DFT results

Ta$_{7}$Cs$_{8}$SbF$_{48}$ (R$\bar{3}$) by r2SCAN, of the electrons alone, at long wavelengths → refractive index 1.430, birefringence 0.000
Ba4PtS3 (P4/mmm) by r2SCAN, of the electrons alone, at long wavelengths → refractive index 2.367, birefringence 0.127
ThGeWO$_{7}$ (R3m) by r2SCAN, of the electrons alone, at long wavelengths → refractive index 1.589, birefringence 0.022
SrNaBN$_{2}$ (Aem2) by r2SCAN, of the electrons alone, at long wavelengths → refractive index 1.883, birefringence 0.095
ice XI (water) by r2SCAN, of the electrons alone, at long wavelengths → refractive index 1.335, birefringence 0.002 [expt.: H2O (ice, P63/mmc): refractive index 1.309 (visible), size of the birefringence 0.0014 (at 486 nm, 270 K)]
TiBaSi$_{3}$O$_{9}$ (P$\bar{6}$c2) by r2SCAN, of the electrons alone, at long wavelengths → refractive index 1.770, birefringence 0.047 [expt.: refractive index 1.76 (benitoite, at 589 nm, single listed value), size of the birefringence 0.047 (benitoite, single crystal, natural gem)]
sodium hexafluoroarsenate (NaAsF$_{6}$) (P312) by r2SCAN, of the electrons alone, at long wavelengths → refractive index 1.364, birefringence 0.001
WNbTlO$_{6}$ (Imma) by r2SCAN, of the electrons alone, at long wavelengths → refractive index 2.370, birefringence 0.006
lithium perrhenate (LiReO$_{4}$) (C2/m) by r2SCAN, of the electrons alone, at long wavelengths → refractive index 1.680, birefringence 0.016
MoBi$_{2}$O$_{6}$ (Aea2) by r2SCAN, of the electrons alone, at long wavelengths → refractive index 2.410, birefringence 0.099
NaNO3 (Ama2) by r2SCAN, of the electrons alone → refractive index 1.484, birefringence 0.219 [expt.: NaNO3 (nitratine, R-3c): refractive index 1.5 (at 589 nm, mean refractive index); NaNO3 (nitratite, R-3c): size of the birefringence 0.251 (at 589 nm, uniaxial negative)]
PbLuCuSe2S (Pnma) by r2SCAN, of the electrons alone, at long wavelengths → refractive index 3.122, birefringence 0.152
potassium triselenide (K$_{2}$Se$_{3}$) (Cmc2$_{1}$) by r2SCAN, of the electrons alone → refractive index 2.401, birefringence 0.918
HfGeO4 (I41/a) by r2SCAN, of the electrons alone, at long wavelengths → refractive index 2.083, birefringence 0.059
sodium orthosilicate (Na$_{4}$SiO$_{4}$) (P$\bar{1}$) by r2SCAN, of the electrons alone, at long wavelengths → refractive index 1.546, birefringence 0.008 [expt.: refractive index 1.53 (at 589 nm)]
NbO$_{4}$Cl (P2$_{1}$) by r2SCAN, of the electrons alone, at long wavelengths → refractive index 2.131, birefringence 0.335
LiSrCO$_{3}$F (P$\bar{6}$) by r2SCAN, of the electrons alone, at long wavelengths → refractive index 1.586, birefringence 0.109
PtSe (P4$_{2}$/mmc) by r2SCAN, of the electrons alone, at long wavelengths → refractive index 3.770, birefringence 0.916
PtGeSe (P2$_{1}$3) by r2SCAN, of the electrons alone, at long wavelengths → refractive index 4.496, birefringence 0.000
SbSeBr (Pnma) by r2SCAN, of the electrons alone → refractive index 2.859, birefringence 0.710
cubic perovskite cesium zinc trifluoride by r2SCAN, of the electrons alone, at long wavelengths → refractive index 1.625, birefringence 0.000
LiCaF3 (Pm-3m) by r2SCAN, of the electrons alone, at long wavelengths → refractive index 1.525, birefringence 0.000
ThB$_{2}$P$_{2}$O$_{10}$ (Cc) by r2SCAN, of the electrons alone, at long wavelengths → refractive index 1.578, birefringence 0.037
NaReO4 (I-42m) by r2SCAN, of the electrons alone, at long wavelengths → refractive index 1.673, birefringence 0.043
sodium orthoborate (Na$_{3}$BO$_{3}$) (P2$_{1}$/c) by r2SCAN, of the electrons alone, at long wavelengths → refractive index 1.529, birefringence 0.041
marcasite-type osmium diphosphide (Pnnm) by r2SCAN, of the electrons alone → refractive index 4.021, birefringence 0.463
NaLiMoO4 (Imma) by PBEsol, of the electrons alone, at long wavelengths → refractive index 1.781, birefringence 0.041
zirconium dioxide (ZrO$_{2}$) (P$\bar{4}$3m) by r2SCAN, of the electrons alone, at long wavelengths → refractive index 2.275, birefringence 0.000 [expt.: ZrO2 (baddeleyite, P21/c): size of the birefringence 0.07 (single crystal, at 589 nm); ZrO2 (phase not stated): refractive index 2.13]
BaNaP (P4/nmm) by r2SCAN, of the electrons alone, at long wavelengths → refractive index 2.766, birefringence 0.126
BaTa$_{2}$O$_{11}$As$_{2}$ (R32) by r2SCAN, of the electrons alone, at long wavelengths → refractive index 1.916, birefringence 0.064
Nb$_{2}$Lu$_{4}$O$_{11}$ (R32) by r2SCAN, of the electrons alone, at long wavelengths → refractive index 1.976, birefringence 0.044
TaVO5 (Cmcm) by r2SCAN, of the electrons alone, at long wavelengths → refractive index 2.057, birefringence 0.137